When Ag3Bi [Pm-3m] is calculated with optB88-vdW (remark: doubtful: differences from other cells or methods may come from unequal k-meshes, smearings or other settings), the lowest optical-branch frequency at the BZ center (negative for an imaginary mode) is 62.95 cm⁻¹.

When WC-type CrC [P-6m2] (-3% biaxial strain in the (0001) plane) is calculated with PBEsol, the lowest optical-branch frequency at the BZ center (negative for an imaginary mode) is 622.9 cm⁻¹.

When trigonal Cu4S3Se [P3m1] is calculated with MACE-MPA-0 (machine-learned potential), the lowest optical-branch frequency at the BZ center (negative for an imaginary mode) is 24.25 cm⁻¹.

When Pb2SnTiO6 [P4mm] is calculated with PBE, the lowest optical-branch frequency at the BZ center (negative for an imaginary mode) is 22.32 cm⁻¹, the one-third of the trace of the high-frequency dielectric tensor is 6.209, the static refractive index n(0) averaged over directions is 2.492 and the Δn (ne − no) is -0.101.